Simulation summary

According to r2SCAN+U, GdFeO3-type bismuth manganite has a total spin moment (SOC included) of 3.99 μB per formula unit.